PBE0-D3(BJ)/SMD//B3LYP-D4 gives Ga–P bond cleavage in Ga(OH)2(H2O)-PH2 (a cluster model of GaP) by HF in aqueous solution (plus 6 explicit H2O, etchant conc. 1 M, route beginning with attachment of the incoming group to the metal) (remark: this method missed its lab check; includes the metal's uptake of water; the metal may hold too few waters) a Gibbs energy of the reactant complex relative to the separated reactants (25 °C) of -25.9 kJ/mol, a Gibbs energy of the first transition state relative to the separated reactants (Ga-F forms, 25 °C) of 8.9 kJ/mol, a Gibbs energy of the first intermediate relative to the separated reactants (with the bond whole and a new group other than water on the metal, 25 °C) of -34.5 kJ/mol, a Gibbs energy of the second transition state relative to the separated reactants (2 H transfers, 25 °C) of 27.5 kJ/mol, a Gibbs energy of the second intermediate relative to the separated reactants (with the bond whole and a new group other than water on the metal, 25 °C) of -9.2 kJ/mol and a Gibbs energy of the product complex relative to the separated reactants (25 °C) of -27.4 kJ/mol. DLPNO-CCSD(T)/CBS//B3LYP-D4 plus ωB97M-V/SMD solvation predicts that the oxidation of the Si-Si linkage in Si(OH)3-SiH3 (a molecular model of silicon) in aqueous media with HOCl as the oxidant (oxidation in a single elementary step, 1 molar etchant, 3 more waters included explicitly) (remark: this method missed its lab check) has a Gibbs energy of the reactant complex relative to the separated reactants (25 °C) of 23.2 kJ/mol, a Gibbs energy of the transition state relative to the separated reactants (2 Si-O bonds form, Si-Si breaks, O-Cl breaks and 3 H transfers, 25 °C) of 83.3 kJ/mol and a Gibbs energy of the product complex relative to the separated reactants (25 °C) of -467.3 kJ/mol.